DFT results

Within rVV10, trigonal ZrSnPtS6 (space group No. 156) is found to have a cell volume per atom of 21.9 Å³ per atom.
tetragonal NaAlZrO4 (space group No. 82) was studied in DFT (PBEsol), where its cell volume per atom equals 16.3 Å³ per atom.